Calculated properties

Task: estimate the PBEsol+DMFT result for the (100) surface of Hf2CrSi2 (P4/mbm) (6.4 Å film).
Answer: theoretical electronic band gap 0.0 eV

Task: estimate the r2SCAN result for In4N3P (P6_3mc, No. 186).
Answer: theoretical electronic band gap 0.0 eV